DFT results

Within r²SCAN+rVV10, monolayer WSi₂N₄ supported on Nb (110) is found to have a work function Φ of the contact of 4.65 eV.